fct CoPt, Cr replacing Pt, 12.5% Cr
functional: DFT-PBEsol
remark: doubtful
average DOS within approximately ±0.4 eV of the Fermi level: 1.165 states/eV per atom
spin polarisation in the vicinity of the Fermi level: -52.99 %
total spin magnetic moment of the cell: 12.79 μ_B
maximum spin magnetic moment on a single atom: 2.208 μ_B

β-Cu₄Ti
functional: hybrid DFT (HSE06)
average DOS within approximately ±0.4 eV of the Fermi level: 0.308 states/eV per atom

Ta3Ir5 (space group Cmmm), Ni substituting for Ir (site 1 of 3), 1 in 20
functional: hybrid DFT (HSE06)
average DOS within approximately ±0.4 eV of the Fermi level: 0.479 states/eV per atom

trigonal LaPtSn (space group #157), neutral La vacancy, 27-atom cell
functional: DFT (r2SCAN)
average DOS within approximately ±0.4 eV of the Fermi level: 0.376 states/eV per atom

monoclinic NbO₆Sr₂V (space group #12), Ba replacing Sr, 1 in 6
functional: DFT-PBEsol
average DOS within approximately ±0.4 eV of the Fermi level: 0.345 states/eV per atom
spin polarisation in the vicinity of the Fermi level: 40.19 %
total spin magnetic moment of the cell: 3.196 μ_B
maximum spin magnetic moment on a single atom: 0.841 μ_B

tetragonal Ca₂GaIr₂Si (space group #99), Mg replacing Ca (8-fold site), 1 in 8
functional: SOGGA
average DOS within approximately ±0.4 eV of the Fermi level: 0.378 states/eV per atom

monoclinic ordered MoSi₀.₅Ge₁.₅ (space group #8), neutral Mo vacancy (next to 8 Ge and 2 Si), 36-atom cell
functional: r2SCAN+SOC
average DOS within approximately ±0.4 eV of the Fermi level: 0.170 states/eV per atom

rhombohedral Hf₃InRh₄ (space group #166), neutral Hf-on-Rh antisite (8-fold site), 32-atom cell
functional: TM
average DOS within approximately ±0.4 eV of the Fermi level: 0.732 states/eV per atom

tetragonal C₃HfN₃Ti₅ (space group #99), neutral Hf vacancy, 48-atom cell
functional: hybrid DFT (HSE06)
average DOS within approximately ±0.4 eV of the Fermi level: 0.198 states/eV per atom

monoclinic Ga₄Y₃Zn₄ (space group #12)
functional: hybrid DFT (HSE06)
average DOS within approximately ±0.4 eV of the Fermi level: 0.199 states/eV per atom

tetragonal NbRu₄Y₃ (space group #123), Ir replacing Ru (8-fold site), 1 in 16
functional: GAM
average DOS within approximately ±0.4 eV of the Fermi level: 0.559 states/eV per atom

trigonal C₂MoNb₂Ta (space group #156), B replacing C (next to 6 Nb), 1 in 8
functional: DFT-PBEsol
average DOS within approximately ±0.4 eV of the Fermi level: 0.395 states/eV per atom

β-SiZr, Ti replacing Zr, 1 in 12
functional: r2SCAN+SOC
average DOS within approximately ±0.4 eV of the Fermi level: 0.333 states/eV per atom

tetragonal LiNi₂Sc₄Zn (space group #123)
functional: GAM
average DOS within approximately ±0.4 eV of the Fermi level: 0.896 states/eV per atom
alloy formation enthalpy from the P4/mmm parent compounds LiSc₂Ni and ZnSc₂Ni: 0.074 meV per atom

tetragonal Ni₄PdRu (space group #123)
functional: DFT-PBEsol
average DOS within approximately ±0.4 eV of the Fermi level: 1.645 states/eV per atom
spin polarisation in the vicinity of the Fermi level: -21.57 %
G_Hill: 104.4 GPa
E_Hill: 273.5 GPa
single-crystal elastic constant C11: 395.5 GPa
single-crystal elastic constant C12: 140.3 GPa

tetragonal MoNiRu₂ (space group #123), neutral Ni vacancy, 32-atom cell
functional: HSEsol
average DOS within approximately ±0.4 eV of the Fermi level: 0.546 states/eV per atom